With PBEsol ΔSCF on r2SCAN geometries, we obtain for C on O's site next to C on O's site in monoclinic ZrO2 (P21/c) (charge -2, on the O site with 4 Zr at 2.15 to 2.27 Å and the O site with 3 Zr at 2.05 to 2.16 Å, atom: C with 1 C at 1.52 Å and 4 Zr at 2.13 to 2.29 Å, part of the defect) (remark: such values missed their lab check; less sure, as charge may have moved towards the hole) a C 1s BE shift referenced to the C_i defect with charge +4 of -9.68 eV.
Calculations on a free-standing (011) film of 8 cation layers cut from polar orthorhombic (Pmn21) HfO2 (indexed on a 3.4 × 5.1 × 3.8 Å cell, bare, faces named by its polarization as cut) with r2SCAN+rVV10 (remark: this method missed its lab check; the film left that phase as it relaxed, and what it became depends on the search; the phase may yet survive in DFT; a lower form may have been missed) yield an interlayer relaxation between cation layers 1 and 2 relative to the bulk (numbered from the positive polar surface) of 3.6 %, an interlayer relaxation between cation layers 2 and 3 relative to the bulk (numbered from the positive polar surface) of 3.1 %, an interlayer relaxation between cation layers 3 and 4 relative to the bulk (numbered from the positive polar surface) of 3.1 %, an interlayer relaxation between cation layers 4 and 5 relative to the bulk (numbered from the positive polar surface) of 3.1 %, an interlayer relaxation between cation layers 5 and 6 relative to the bulk (numbered from the positive polar surface) of 3.2 % and an interlayer relaxation between cation layers 6 and 7 relative to the bulk (numbered from the positive polar surface) of 3.2 %.
Calculations on one H atom captured by the Ta monovacancy in tantalum hemicarbide (P-3m1) with r2SCAN+rVV10 on rescaled r2SCAN geometries (remark: not checked against measurements) yield a log10 of the vacancy concentration per host atom required to trap 50% of the H at 100 °C of -12.8, a log10 of the vacancy concentration per host atom required to trap 50% of the H at 400 °C of -7.1 and a log10 of the vacancy concentration per host atom required to trap 50% of the H at 800 °C of -4.4.
Calculations on the gas-phase reaction TaF4(NHtBu) → TaF4(NH2) + Me2C=CH2 with ωB97M-V//PBE0-D3(BJ) (remark: not checked against measurements) yield an enthalpy change of the reaction at 298 K of 64.8 kJ mol⁻¹, a reaction free energy at 298 K and 1 bar of 11 kJ mol⁻¹, a reaction free energy at 500 K and 1 bar of -27 kJ mol⁻¹ and a reaction free energy at 700 K and 1 bar of -66 kJ mol⁻¹.
Calculations on MoO(HCl)(NH2)Cl2/β-Mo2N(001) (mixed Mo/N termination) with RPBE//rev-vdW-DF2 (remark: the same calculation in rev-vdW-DF2 missed its lab check) yield a ΔEf (vs. Mo(s), HCl(g), NH3(g), H2O(g), H2(g)) of -3.97 eV.
With transition-state theory on r2SCAN+rVV10, we obtain for the reaction C2H5* → H* + C2H4(g) (β-hydride elimination; the group's β H atom goes to a surface P atom that is bonded to its site) at two bonded surface atoms (In-C2H5 and bare P) on otherwise clean InP(110) (1.47 nm² cell) (remark: not checked against measurements; the reference surface relaxed to a lower form) a log10 of the rate coefficient for crossing the barrier, in s⁻¹, at 400 °C of 5.9, a log10 of the rate coefficient for crossing the barrier, in s⁻¹, at 550 °C of 7.2 and a log10 of the rate coefficient for crossing the barrier, in s⁻¹, at 700 °C of 8.0.
With HSE06 hybrid DFT, we obtain for a phosphorus–gallium divacancy (VP–VGa) in zinc-blende gallium phosphide (F-43m) (lowest-energy configuration for each charge state) (remark: it may have changed its form; not checked against measurements) a strain-induced change in formation energy of the defect in charge state +1 with the Fermi level at the valence band maximum, most favourable orientation, (001) biaxial strain of -2% of -44 meV.
Calculations on gaseous MoH(OSi(NH2)3)Cp2 with ωB97X-D3(BJ) yield a total dipole moment of 2.77 D.
With rev-vdW-DF2//r2SCAN+rVV10, we obtain for the reaction OH(surface) + HF(g) → F(surface) + H2O(g) on hydroxylated wurtzite ZnO(0001) bearing 5.6 μ-OH per nm², after F replaced 1.8 OH per nm² (1.08 nm² surface cell) (remark: not checked against measurements; the polar slab has an unscreened field) a mean energy of reaction for building up this coverage from zero of -0.45 eV and a mean energy change of the reaction on going from 0.9 nm⁻² to this coverage of -0.52 eV.
Calculations on antipolar orthorhombic Pbca Hf0.5Zr0.5O2 with a titanium cation fraction of 6.25% (Hf15Zr15Ti2O64 SQS supercell, one configuration, matched to the polar phase's (111) plane at -1% biaxial strain, own lowest-energy orientation) with HSE06 on r2SCAN+rVV10 geometries (remark: not checked against measurements) yield a highest occupied level relative to that of the polar Pca2_1 film, aligned at the anions of -0.12 eV and a conduction-band offset relative to the polar Pca21 film (anion-aligned) of -0.13 eV.
Calculations on CH3C(CH2)N(ads) on Mo(321) with RPBE//rev-vdW-DF2 (remark: the same calculation in rev-vdW-DF2 missed its lab check) yield a formation energy relative to CH4(g), NH3(g) and H2(g) of 2.46 eV.
Calculations on the reaction Al(CH3CH(CH2)CH3)(Me-amd)* → Al(CH3CH(CH2)CH3)* + Me-amd* on Al-terminated RuAl(100) (Me-amd: N,N'-dimethylacetamidinate) with r2SCAN+rVV10//rev-vdW-DF2 (remark: the same calculation in rev-vdW-DF2 missed its lab check) yield a reaction barrier measured from the adsorbed reactant of 0.73 eV.
Calculations on Al on Hf's site next to N on O's site in HfZrO4 (Pc) (an ordered alloy, in its lowest form at each charge) with HSE06 hybrid DFT (remark: not checked against measurements) yield a (+/3+) transition level above the valence band of 2.11 eV, a pressure dependence of the (+3/+1) level above EV, d(ET − EV)/dP of -3 meV/GPa and a d(EC − ET)/dp, +3/+1 level of 14 meV/GPa.
With PBEsol on r2SCAN geometries, we obtain for Cu impurity in RuTi (Pm-3m) (chemical potentials bounded by the elemental phases or spontaneous vacancy formation, competing compounds not considered) (remark: the same calculation in r2SCAN missed its lab check; may not be converged with the cell's size; this route is in doubt) a Q (V_Ti mechanism, equilibrium, Ru-rich, from the most stable site) of 5.32 eV and a Ti-rich equilibrium activation enthalpy of diffusion via V_Ti, with its most stable site as the zero of energy of 8.52 eV.
With r2SCAN+rVV10, we obtain for pseudomorphic Ta on Pt(111) a smaller principal misfit strain relative to its own bcc (110) plane (tensile positive) of -15.7 %, a higher principal in-plane strain of the film from lattice mismatch, relative to its own bcc (110) (tensile > 0) of 3.2 % and a biaxial strain ε vs. fcc (111) at equal volume per atom (tensile > 0) of -5.4 %.
With r2SCAN+rVV10, we obtain for anatase TiO2 with 2 Lu for Ti and 1 O vacancy in 12 formula units (lowest arrangement found, stress-free, space group P1, the ideal anatase cell's axes a ≤ b) (remark: not checked against measurements; includes local shifts around the defects) an average polar shift of Ti in the a direction of 0.009 Å, an average b-axis polar displacement of titanium atoms of 0.007 Å, an average polar shift of Ti in the c direction of 0.008 Å and a polarization estimated from nominal ionic charges of 1.8 μC cm⁻².
With r2SCAN+rVV10, we obtain for the reaction GeH3SiH3(g) → GeH3* + SiH3* (dissociative adsorption; the two halves go to opposite ends of two neighbouring dimers) at whichever two nearby dimer atoms give the lowest path (bare Si and bare Si) on clean Si(001)-2×1 (2.36 nm² cell) (remark: not checked against measurements) an E_ads before reaction (negative = bound) of -0.71 eV and a reaction energy relative to the separated reactants, product at the best site found of -2.57 eV.
With HSE06 on r2SCAN geometries, we obtain for interstitial K in amorphous La2Si2O7 (charge state q = +1, electron chemical potential at midgap, average over the cells' most stable sites) (remark: not checked against measurements; a learned potential made the glass) a dissolution energy with respect to a free K atom of -2.31 eV.
With HSE06-D3(BJ)//r2SCAN+rVV10, we obtain for the etch reaction NiCl2(s) + 2 CF3COOH(g) → Ni(CF3COO)2(g) + 2 HCl(g) of bulk NiCl2 (R-3m) (remark: only r2SCAN+rVV10 has a lab check's verdict; another spin state is close in energy) an overall reaction energy per atom removed of 3.01 eV.
With RPBE on r2SCAN+rVV10 geometries, we obtain for single Rh atom on suspended 1H-MoS2 monolayer with a nearest opposite-face pair of S vacancies at 2% biaxial tension (remark: the same calculation in r2SCAN+rVV10 missed its lab check) an adsorption energy at the most stable site, relative to the isolated atom (positive = bound) of 4.01 eV, a saddle-point energy for permeation relative to the free atom of -2.19 eV, a lowest-energy-site energy with respect to an adatom on the pristine monolayer of -1.55 eV and an energy of the penetration transition state referenced to the adatom on the pristine sheet of 0.27 eV.
Calculations on a SrRuO3/t-PbTiO3 (P4mm)/SrRuO3 (001) junction with SrO-terminated electrodes at zero bias (short circuit) (thickness 25 cation planes, terminated by TiO2, SrRuO3 in the cubic perovskite structure strained to match the ferroelectric, abrupt junctions, single-domain state) with r2SCAN+rVV10 (remark: not checked against measurements; sensitive to spin; carriers spilled into the film in r2SCAN+rVV10, so barriers and fields reflect a pinned band edge, not the interface) yield an electric displacement at the centre of the film of 59.6 μC cm⁻².
With RPBE//rev-vdW-DF2, we obtain for CH3CC adsorbed on CoAl(110) exposing both Al and Co atoms (remark: the same calculation in rev-vdW-DF2 missed its lab check) a formation energy ΔEf with respect to gaseous CH4 and H2 of 3.64 eV.
Calculations on interstitial W (W_i) in fluorite calcium fluoride with DD-RSH-CAM (remark: a lower state may be missing; the guest may have taken a host atom's site; spin-orbit coupling matters here, and is left out; less sure for a partly filled d or f shell; an unsure finite-size correction; the carriers may be the host's own; a charge may not be stable; the host's gap may be too wide; this method missed its lab check) yield a (5+/6+) transition level above the valence band of 0.75 eV and a (5+/6+) transition level below the conduction band of 12.59 eV.
With ωB97M-V//ωB97X-D3(BJ), we obtain for the gas-phase dissociation Sr(O2CH)2⁺ (rearranged) → Sr(O2CH) + O2CH⁺ (rearranged) (remark: not checked against measurements) a dissociation energy D_0 of 3.59 eV.
With LAK ΔSCF on r2SCAN geometries, we obtain for an O atom (neighbours Ga at 1.88 Å (which has 4 O), Ga at 1.90 Å (4 O), In at 2.13 Å (5 O); 2.63 Å from the defect) at interstitial H (charge -1; as H on metal; nearest metals In at 1.9 Å, Ga at 2.4 Å, In at 2.6 Å, Ga at 2.9 Å and In at 3.0 Å) in In-Ga-O in the amorphous phase (In:Ga at. ratio 2:1) (remark: not checked against measurements; a learned potential made the glass; usually not the lowest form at this charge; without the cell's charged background, about 0.2 eV higher per unit of positive charge) an EB(O 1s) − ⟨EB(O 1s, defect-free film)⟩ of 0.07 eV.
Calculations on an N dangling bond (backed by two Si) near the interface of nitrided SiO2 on Si0.75Ge0.25(110) strained to Si (0.3 Å into the amorphous SiO2 from interface 2, total charge 0, reaction: N-H → bare N + H in a nearby bond) with HSE06 hybrid DFT (remark: one path at one site in one model; the bonds that change differ from those named; not checked against measurements) yield an activation barrier in the forward direction of 3.19 eV.
With DD-PBE0, we obtain for oxygen vacancy in 1:2:1 amorphous In-Ga-Zn oxide (In:Ga:Zn cation ratio) (171-atom supercell, sample 7, EF at the CBM, referenced to ½O2) (remark: a learned potential made the glass; not checked against measurements) a formation energy at the most stable site in charge state +2 of 3.08 eV and a formation energy at the most stable site in charge state 0 of 2.51 eV.
With rev-vdW-DF2, we obtain for an adatom of Pd on free-standing monolayer PdS2 (pentagonal) (remark: not checked against measurements) an E_form (neutral, fcc Pd reference) of 1.60 eV, a formation energy in charge state 0 with the chemical potentials at the S-rich limit of 2.18 eV and a formation energy in charge state 0 with the chemical potentials at the Pd-rich limit of 1.60 eV.
Calculations on Hg incorporated on the Ga sublattice (HgGa) in IGZO (P2/m) (Ga and Zn ordered in rows, charge 0, spin 1/2, about Cs symmetry, nucleus: Zn with 5 O at 1.98 to 2.18 Å, 2.07 Å from the atom with the most spin, mean of 2 alike) with r2SCAN on HSE06 geometries (remark: the isotropic part lacks core polarization) yield an a_iso(⁶⁷Zn) of -8.10 MHz and a ⁶⁷Zn anisotropic hyperfine constant b (A∥ = a + 2b) of 0.82 MHz.
With PBEsol at r2SCAN's lattice, we obtain for the N-Mg pair (NO–MgSi) in alpha-quartz silica (defect charge +1, C1 point symmetry) a bond length r(N–O) in the defect centre of 1.270 Å.
With RPBE//rev-vdW-DF2, we obtain for the elementary reaction TaNI3* + H* → TaNI2* + HI* on ε-TaN(10-11) with N termination (remark: this method puts whole depositions too far uphill) a reaction energy with each species adsorbed separately of 1.54 eV.
With rev-vdW-DF2//PBE0-D3(BJ), we obtain for the gas-phase reaction cyclo[C(CH3)(SiCl3)CHCHCHCH] → cyclo[C(CH2)CHCHCHCH] + SiHCl3 (remark: the same calculation in ωB97M-V missed its lab check on main-group barriers) an activation enthalpy at 298 K (one step) of 298.4 kJ mol⁻¹.